Computed values

Within PBEsol+DMFT at 600 K with a fixed double counting, paramagnetic, W3Mo4Mn (No. 229) is found to have an Eg (DMFT, paramagnetic) of 0.0 eV, a largest DMFT instantaneous on-site magnetic moment (z component) of 2.80 Bohr magnetons and a largest PM-state long-lived site magnetic moment along one axis calculated with DMFT of 2.15 Bohr magnetons.
Within r²SCAN+rVV10, CoGaSe3 (No. 26) is found to have a density ρ of 5.70 g/cc, a signed distance to the hull of all other phases (positive above) of 42 meV atom⁻¹ and an atomization energy per atom of 3.71 eV/atom.
Ti2TaFe4Ru2Ge3 (No. 139) was studied in r²SCAN, where its atomic volume equals 12.9 Å3/atom.
BaRh2Si2 (No. 15) was studied in r²SCAN, where its density ρ equals 6.38 g/cc, its signed distance to the hull of all other phases (positive above) equals 73 meV atom⁻¹, its atomization energy per atom equals 5.34 eV/atom and its total density of states (TDOS) at EF equals 0.46 per eV per atom.
Within r²SCAN, Mn2Ni3Ga (Cmmm) is found to have a heat of formation of -0.33 eV/atom.
La6BiO12 (No. 148) was studied in r²SCAN, where its net magnetic moment μ equals 0.05 μ_B/atom.
FeScAlCrTe6 (No. 11) was studied in r²SCAN+rVV10, where its heat of formation equals -0.59 eV/atom.
Co21Ga2B6 (No. 225) was studied in r²SCAN, where its density ρ equals 8.53 g/cc, its signed distance to the hull of all other phases (positive above) equals 33 meV atom⁻¹, its atomization energy per atom equals 5.01 eV/atom and its total density of states (TDOS) at EF equals 0.89 per eV per atom.
copper(II) aluminate (CuAl2O4) (No. 141) (double counting: following, bands: r2scan, kelvin: 600) was studied in r²SCAN+DMFT at 600 K with no U on the anions, paramagnetic, where its largest PM-state long-lived site magnetic moment along one axis calculated with DMFT equals 0.88 Bohr magnetons and its largest DMFT instantaneous on-site magnetic moment (z component) equals 0.94 Bohr magnetons.
Within r²SCAN, BaYFe4Si4 (No. 123) is found to have a heat of formation of -0.37 eV/atom.
Ni2B (I4/mcm) was studied in r²SCAN, harmonic, where its lowest zone-centre optical mode frequency calculated with r2SCAN (negative if imaginary) equals 159 1/cm, its highest optical phonon frequency at the Gamma point calculated with r2SCAN without LO/TO splitting equals 498 1/cm, its lowest phonon frequency at cell-doubling wave vectors from r2SCAN (negative values denote imaginary modes) equals 123 1/cm, its largest imaginary phonon frequency (r2SCAN, given as negative, 0 if none) equals 0 1/cm, its maximum phonon energy ħω_max (r²SCAN) equals 568 1/cm and its average phonon frequency (r2SCAN) equals 306 1/cm.
Within r²SCAN+rVV10, ordered GeSe0.8S0.2 (No. 166) is found to have a net magnetic moment μ of 0.00 μ_B/atom.